Computed values

CsNa2F3(010) surface (Immm, No. 71), slab thickness = 6.9 Å by r²SCAN -> ionization energy 6.19 eV
Zn4SSe2Te (Amm2, No. 38), In-for-Zn substitution (next to 2 Se and 2 Te), 1-in-16 replacement by r²SCAN -> computed max. energy gap near E_F 1.072 eV, computed highest occupied to lowest unoccupied eigenvalue gap 0.000 eV
Pb3SSe2(010) surface (P21/m, No. 11), slab thickness = 4.3 Å by HSE -> computed E_g 2.24 eV
Hf4C2AsTe (P-6m2, No. 187) by GGA-PBEsol -> DOS within ~0.4 eV of E_F 0.330 states/eV per atom
VIr7 (Fm-3m, No. 225), neutral interstitial N, in the iridium-rich limit, using a cell of 32 atoms by r²SCAN -> ΔE_f 2.17 eV
YNi4As2 (P42/mnm, No. 136) by HSEsol -> DOS within ~0.4 eV of E_F 0.505 states/eV per atom
Sr2MnO3F (P4/nmm, No. 129) by HSE12s (remark: not the ground state) -> maximum site-projected spin moment 3.476 μB
NiNb2S4Se2 (C2/m, No. 12), 2D sheet, layer number N = 1 by r²SCAN -> E_vac − E_F 5.47 eV
LaPdAuSn2 (P4/nmm), (100) surface, 9.2 Å film by r2SCAN+SOC -> E_vac − E_F 4.13 eV
CaMnF5 (C2/c, No. 15), Cd-for-Ca substitution, 1-in-4 replacement by r2SCAN0 (remark: not the ground state) -> computed highest occupied to lowest unoccupied eigenvalue gap 4.117 eV, total spin moment m_s of the cell 16 μB, maximum site-projected spin moment 3.786 μB
Pd2AuSe3 (P-3m1, No. 164), neutral vacant Au site, 36 atoms per supercell by r²SCAN -> DOS within ~0.4 eV of E_F 0.391 states/eV per atom
Zr3NiCu2Al3 (P31m, No. 157), neutral Cu-on-Zr antisite, 27 atoms per supercell by DFT-LDA -> DOS within ~0.4 eV of E_F 0.611 states/eV per atom
V3WRu2(010) surface (Cmmm, No. 65), slab thickness = 12.7 Å by GGA-PBEsol -> computed E_g 0.00 eV
CoOsF6 (R-3), (11-20) surface, 10.4 Å film by r²SCAN (remark: doubtful: the reference from which the result counts may be unsound) -> surface energy γ 0.80 J/m2
Cs4BeP2 (R-3m), neutral Cs vacancy (16-fold site), 28-atom cell by LAK (remark: doubtful) -> total spin moment m_s of the cell 0.250 μB, maximum site-projected spin moment 0.022 μB
CaCu2Si (P63/mmc), (10-10) surface, 10.5 Å film by HSE (remark: doubtful) -> DOS within ~0.2 eV of E_F 0.337 states/eV per atom